Calculated properties

SiO₂(101) surface (α-cristobalite) bearing 4.9 OH/nm² as single silanols, reaction O-Sb(NMe2)2* + H → O-Sb(NMe2)(NMeCH2)* + H2 (hydrogen abstraction by a radical; following O-H* + Sb(NMe2)3 → O-Sb(NMe2)2* + HNMe2; the grafted Sb is bonded to one O of the surface), lateral cell area of 1.63 nm²; ωB97M-V//r²SCAN+rVV10 (remark: not checked against measurements); activation barrier (from the adsorbed state): 0.08 eV; transition-state energy (relative to the separated reactants): 0.25 eV; reverse barrier (from an intermediate): 0.76 eV; overall barrier (largest rise from any state to a later one, desorption included): 0.25 eV
Ge(100)-(2×1), with one H on each dimer atom, after replacing 4.7 H per nm² by Cl, removal of one surface atom as GeCl4(g), 1.28 nm² cell; HSE06//r²SCAN+rVV10 (remark: not checked against measurements; an upper bound); removal energy (at the easiest site found, with any ligands taken from the surface): 4.21 eV
IrAl in Pm-3m, randomly placed F atoms on Ir sites, 11.8 per 100 lattice sites, or 24% of the Ir sites; LDA on PBEsol geometries (remark: the lattice partly rebuilt itself on relaxing; not fully relaxed); density of states at the Fermi level: 0.23 states/(eV atom)
an O vacancy holding one H in amorphous In-Al-Zn oxide (In:Al:Zn = 3:1:2), charge 0, with H bonded to Zn at 1.74 Å, In at 2.00 Å, and 2.85 Å from the nearest O; r²SCAN (remark: a learned potential made the glass); Bader charge of H: -0.47 e
non-crystalline In–Ga–Zn oxide with [In]:[Ga]:[Zn] = 2:1:3, In atom (neighbours O at 2.11, 2.13, 2.17, 2.17, 2.21 and 2.24 Å; nearest metal Ga at 2.92 Å), pristine, quenched model 3; r²SCAN ΔSCF (remark: not checked against measurements; a learned potential made the glass); core-level In 3d binding-energy shift (relative to its element's mean in the defect-free film): -0.10 eV
CH₃C(CH₂)NH₂ on Al/Cu-terminated θ-CuAl₂(101); rev-vdW-DF2; zero-point energy change on adsorption: 0.04 eV; net Bader charge on the adsorbate: -0.07 e; work function change on adsorption (one adsorbate per 1.41 nm²): -0.81 eV; highest harmonic wavenumber of the adsorbate: 3463 cm-1
HfO₂:Sr (Pca2₁, 6.25% cation-site substitution, 3.12% of O sites vacant for charge balance), Hf₃₀Sr₂O₆₂ SQS (one configuration), (001) film strained biaxially by -2%, collective polarization reversal with role reversal of polar and spacer layers; LDA (remark: the same calculation in r2SCAN+rVV10 missed its lab check; real films switch at far lower fields); intrinsic coercive field from the path's steepest slope (forward): 9.9 MV/cm; intrinsic coercive field from the path's steepest slope (backward): 2.4 MV/cm
amorphous In-Ga oxide (In:Ga = 1:5), O atom (bonded to 3 Ga; 2.69 Å from the defect) at an O vacancy with one H 3.0 Å away (charge -1; as H on metal; the missing O was bonded to 3 Ga; the metals nearest to the vacant site are Ga at 1.4 Å, Ga at 1.7 Å, Ga at 2.2 Å, Ga at 3.5 Å and Ga at 3.5 Å); r²SCAN (remark: such values missed their lab check; a learned potential made the glass; metals trap two of the electrons, and in HSE06 such forms are almost never as stable as charge +1; includes a lasting rearrangement of the glass); quadrupole coupling C_Q of ¹⁷O: 3.83 MHz; field-gradient asymmetry η: 0.30
hydrogen loss from adsorbed SiH₂Cl₂ (SiH₂Cl₂* → SiHCl₂* + H*) on the Si-terminated C54-TiSi₂(111) slab carrying 1.7 preadsorbed C₆H₆/nm², lateral cell area: 1.82 nm²; r²SCAN+rVV10//rev-vdW-DF2 (remark: the same calculation in rev-vdW-DF2 missed its lab check on clean surfaces' barriers); reverse activation barrier from the separately adsorbed products: 0.56 eV; energy of the transition state relative to the gas-phase reactant: -0.57 eV
reaction of HF with Hf(OH)₃–OHf(OH)₃ (model compound for HfO₂) that cleaves the Hf–O linkage in aqueous solution, no explicit water beyond the model, etchant concentration 1 mol·L⁻¹, initial binding of the new group at the metal; LC-ωPBE-D3(BJ)/SMD//B3LYP-D4 (remark: this method missed its lab check; in ωB97M-V/SMD it lies below a neighboring minimum, so is no barrier from that side; includes the metal's uptake of water; the metal may hold too few waters; forms with a further bridge, which can be much lower, were left out); Gibbs energy of the third transition state relative to the separated reactants (Hf-O breaks, 25 °C): -24.2 kJ/mol
cubic SrTiO3 in Pm-3m, interstitial Mn; r²SCAN with HSE06 band edges (remark: a lower state may be missing; a charge may not be stable; the carriers may be the host's own; a further charge may be stable); highest stable charge: 7 e
wet-etch step in which aqueous H₃O⁺ hydrolyzes the Si-C bond of a SiF₃-CH₂Si(OH)₃ cluster representing SiC or SiCO, 3 additional explicit H₂O, etchant at 1 mol L⁻¹, associative reaction path; PBE0-D3(BJ)/SMD//B3LYP-D4 (remark: this method missed its lab check; the change with temperature is unreliable; probably too high, as the hydronium must stay beside the bond); log10 of the Eyring rate per bond in s⁻¹ (80 °C, 1 mol/L of etchant): -15.3; log10 of the Eyring rate per bond in s⁻¹ (160 °C, 1 mol/L of etchant): -12.2
hafnium-doped GeO₂ in the rutile (P42/mnm) structure (Hf on 2.08% of Ge sites, 7.5×10²⁰ Hf atoms per cm³), neutral dopants in a periodic supercell, undoped r2SCAN lattice parameters, without SOC; r²SCAN (remark: not checked against measurements); shift of the valence band edge on doping (aligned at the host's cores): -0.005 eV; spectral weight kept by the valence band edge: 99 %; share of the valence band edge on Hf: 0.0 %; shift of the conduction band edge on doping (aligned at the host's cores): 0.104 eV; spectral weight kept by the conduction band edge: 97 %; share of the conduction band edge on Hf: 0.3 %
zinc-blende GaP in F-43m, Nb on Ga's site, net spin 2 μB at charge 0 and 1 μB at charge -1; HISS (remark: the spin is unsure); mass-weighted displacement ΔQ between the charge states (0/-1): 0.94 amu^½ Å; largest displacement of an atom between the charge states (0/-1): 0.03 Å
gas-phase abstraction Rh(EtCp)(chd) + OH → Rh(cyclo[C(CHCH3)CHCHCHCH])(chd) + H2O, chd: 1,3-cyclohexadiene; ωB97M-V//ωB97X-D3(BJ); Eckart tunneling factor at the highest transition state (100 °C): 1; Eckart tunneling factor at the highest transition state (200 °C): 1; Eckart tunneling factor at the highest transition state (300 °C): 1; Eckart tunneling factor at the highest transition state (400 °C): 1
reaction Mo(C₆H₆)₂* → Mo(C₆H₆)* + C₆H₆* on Mo/Si-terminated tetragonal MoSi₂(110); r²SCAN+rVV10//rev-vdW-DF2 (remark: the same calculation in rev-vdW-DF2 missed its lab check; DFT didn't follow the whole path); activation barrier from the adsorbed reactant: 1.39 eV; energy of the transition state relative to the gas-phase reactant: 0.41 eV
rhombohedral antimony tritelluride, point defect Be_Sb, chemical potentials referenced to the elemental phases; rev-vdW-DF2 with HSE06 band edges (remark: an unsure finite-size correction; not checked against measurements); formation energy with Fermi level in mid gap: 0.13 eV; most stable charge with Fermi level in mid gap: -1 e
amorphous indium zinc oxide with an atomic In:Zn ratio of 2:1, O vacancy with one H 3.6 Å away (charge 0; as H on metal; the missing O was bonded to 3 In; the metals nearest to the vacant site are In at 2.0 Å, In at 2.0 Å, In at 2.7 Å, In at 3.4 Å and In at 3.5 Å); HSE06 on r²SCAN geometries (remark: not checked against measurements; a learned potential made the glass; it may ionize in a larger cell; this form is never the stable one in HSE06); standard deviation of the whole ESR pattern from In, Ga and H hyperfine splittings: 278.6 mT; standard deviation of the whole ESR pattern from In, Ga and H hyperfine splittings (without the nucleus that adds most): 77.8 mT; participation ratio of the spin (as a share of a cell of about 170 atoms): 0.046
cubic BAs in F-43m, Si on As's site next to interstitial H, charge 0, atom: B with 1 Si at 2.00 Å and 3 As at 2.06 to 2.08 Å, 2.0 Å from the defect; HSE06 ΔSCF on r²SCAN geometries (remark: such values missed their lab check, which had only other elements; one k-point can split like atoms by about 0.3 eV); core-level B 1s binding-energy shift (relative to the perfect crystal): -0.55 eV
rutile GeO2 in P42/mnm, vacancy of O next to a vacancy of O, charge +1, spin 1/2, about C2h symmetry; DD-PBE0 on HSE06 geometries; net spin on all the Ge atoms: 0.60 electrons; net spin on all the O atoms: 0.40 electrons
the reaction NH3* + O* → NH2* + OH* on Si/Ti-terminated Ti5Si3(0001); harmonic transition-state theory on r²SCAN+rVV10//rev-vdW-DF2 (remark: the same calculation in rev-vdW-DF2 missed its lab check on barriers; run without spin, with rev-vdW-DF2's change with spin added; the program warned about an electronic state; an adsorbed atom has sunk below the surface); log10 of the forward rate constant in s⁻¹ (200 °C, per site at unit coverages): -7.5; log10 of the forward rate constant in s⁻¹ (300 °C, per site at unit coverages): -4.0; log10 of the forward rate constant in s⁻¹ (400 °C, per site at unit coverages): -1.5
gas-phase formation of SiH₄ and BH₂OCH₃ from SiH₃OCH₃ and BH₃ via ligand exchange; CCSD(T)//ωB97X-D3(BJ) (remark: not checked against measurements); reaction enthalpy at 298 K: -69.7 kJ/mol
amorphous gallium zinc oxide with an atomic Ga:Zn ratio of 1:1, Ga atom (bonded to 4 O; 3.84 Å from the defect) at interstitial H (charge +1; as a hydroxyl; nearest metals Ga at 2.3 Å, Ga at 2.3 Å, Zn at 2.4 Å, Ga at 2.7 Å and Zn at 3.0 Å); r²SCAN (remark: not checked against measurements; a learned potential made the glass; includes a lasting rearrangement of the glass; without the cell's charged background, about 0.2 eV higher per unit of positive charge; with the core hole its sign may differ); initial-state Ga 1s binding-energy shift (relative to its element's mean in the defect-free film): -0.16 eV; initial-state Ga 1s binding-energy shift (relative to the same atom without the defect): -0.08 eV
otherwise H-covered Si(001)-2×1, band of the Si-Cl stretch of Cl bonded to Si (one mode per cell) at the reacting site before the step Cl* + H* → HCl(g) (with both atoms from the first of two neighbouring top atoms that aren't dimerised (SiH-Cl and GeH-H); each site atom also has an outer H), 2.4 nm² cell; GGA-PBEsol (remark: not checked against measurements); infrared intensity (per cell, field normal to the surface): 21 km/mol
corundum (aluminium oxide), Y_Al–Oᵢ complex, defect charge of 0; r²SCAN (remark: such values missed their lab check); initial-state O 1s binding-energy shift from the perfect crystal (one atom 1.2 Å from the defect's centre): 1.25 eV; initial-state O 1s binding-energy shift from the perfect crystal (one atom 1.8 Å from the defect's centre): -0.57 eV; initial-state O 1s binding-energy shift from the perfect crystal (one atom 2.0 Å from the defect's centre): -0.46 eV; initial-state O 1s binding-energy shift from the perfect crystal (one atom 2.1 Å from the defect's centre): -0.21 eV; initial-state O 1s binding-energy shift from the perfect crystal (one atom 2.2 Å from the defect's centre): 2.46 eV; initial-state O 1s binding-energy shift from the perfect crystal (one atom 2.6 Å from the defect's centre): 0.19 eV
Al(CH₃CH(CH₂)CH₃)3Cl adsorbed on Al-terminated D0₂₃-ZrAl₃(110); RPBE//rev-vdW-DF2 (remark: the same calculation in rev-vdW-DF2 missed its lab check); formation energy (against Al(s), CH4(g), HCl(g) and H2(g)): 8.54 eV
amorphous SiOCN with 11% H (modelled as Si40O40N18C10H14), reaction Si-C + H2S → Si-SH + H-C of one molecule with one Si-C bond, at one 1.86 Å bond picked as typical, with the attacked Si bonded to 2 O, 1 N and 1 C, and the leaving C to 2 H and 2 Si at angles of 109°, 110° and 112° to the bond; r²SCAN+rVV10 (remark: the glass is a bond-switching model); theoretical gap of the cell at Γ (before the molecule comes): 4.68 eV; theoretical gap of the cell at Γ (with the molecule beside it, before it reacts): 4.60 eV; theoretical gap of the cell at Γ (at the transition state): 3.48 eV; theoretical gap of the cell at Γ (in the product): 4.52 eV
aqueous H₂O₂/F⁻ oxidation of the Ge-Si bond in a GeH(OH)₂-SiH₃ cluster representing SiGe, microsolvated by 3 additional waters, 1 M etchant with its components preassociated, oxidation via a stepwise route; r²SCAN-D4/SMD//B3LYP-D4 (remark: this method missed its lab check); Gibbs energy of the fifth transition state relative to the separated reactants (Ge-O forms, O-O breaks and 2 H transfers, 25 °C): 35.5 kJ/mol; Gibbs energy of the product complex relative to the separated reactants (25 °C): -450.5 kJ/mol
O vacancy near the interface of SiO₂ on the polar faces of 4H-SiC, 3.1 Å into the amorphous SiO2 from interface 1, the Si face, (0001), of 4H-SiC against SiO2, total charge 0, reaction: Si-Si + NH3 → Si-NH2 + H-Si; RPBE (remark: one path at one site in one model; the bonds that change differ from those named; an end point may not be fully relaxed; the reactants have a lower arrangement; not checked against measurements); forward barrier: 1.16 eV
AlN (aluminium nitride), Si_Al–Zn_Al complex, charge +1, spin 1/2, about C1 symmetry, nucleus: Al with 4 N at 1.87 to 1.90 Å, 1.9 Å from the atom with the most spin; DD-PBE0 on HSE06 geometries; quadrupole coupling eQVzz/h of ²⁷Al: 4.83 MHz; net spin on the atom (in its Voronoi cell): -0.003 electrons
SiH₃N(CH₃)₂* dissociation into SiH₂N(CH₃)₂* and H* on Si-terminated NbSi₂(101̄2) with 5.2 preadsorbed I atoms per nm², lateral cell area: 1.53 nm²; optB88-vdW//rev-vdW-DF2 (remark: the same calculation in rev-vdW-DF2 missed its lab check on clean surfaces' barriers; the surface itself rearranges; the layer rearranges into a higher form than its reference, and a lower one may exist; any barrier to entering the layer is left out; no saddle, as the path falls straight to the products); energy of the proposed path's top relative to the gas-phase reactant: -0.51 eV
oxygen interstitial near the heterointerface of an amorphous Al₂O₃ film on amorphous In₃GaZn₂O₈, a-In₃GaZn₂O₈, 3.4 Å from interface 2, neighbours 1 In + 1 O + 1 Zn at q = 0, 1 In + 2 Zn at q = -2; HSE (remark: one site in one model; a metastable level; the glass itself may hold the carrier; this method missed its lab check); transition level above valence band of amorphous In3GaZn2O8 (0/-1): 1.99 eV; transition level below conduction band of amorphous In3GaZn2O8 (0/-1): 0.27 eV; transition level above valence band of amorphous Al2O3 (0/-1): 2.48 eV; transition level below conduction band of amorphous Al2O3 (0/-1): 2.96 eV